HSE06 predicts that calcium-ferrite-type CaGa2O4 (Pnma) has a calculated least direct gap of 5.18 eV and a calculated band gap with spin-orbit coupling of 5.08 eV.

r2SCAN predicts that IrHoGe (Pnma) has a mean Bader basin volume (Ho) of 15.2 Å³, a mean Bader basin volume (Ir) of 23.3 Å³ and a mean Bader basin volume (Ge) of 16.6 Å³.

r2SCAN gives AgIrBa₂C (P4/mmm) an interband ε2 (3 eV) of 5.8 and an interband ε2 (5 eV) of 3.6.

r2SCAN gives Mo₃W₄V₄ (C2/m) a bulk modulus of 263 GPa.